Simulation summary

Crystal & System & Functional & Remark & Nuclear quadrupole interaction constant C_Q(¹¹⁵In) [MHz] \\
\hline
melt-quenched amorphous InGaZnO$_4$ (quench rate 270 K/ps) & In atom (bonded to 4 O; 3.51 Å from the defect) at an O vacancy holding one H (charge +1; as H on metal; the missing O was bonded to 2 In, 1 Ga and 1 Zn; nearest metals In at 2.0 Å, Zn at 2.2 Å, In at 2.8 Å, Ga at 3.3 Å and Ga at 3.5 Å) & LAK on r2SCAN geometries & such values missed their lab check, which had only other elements; a learned potential made the glass; includes a lasting rearrangement of the glass & -153 \\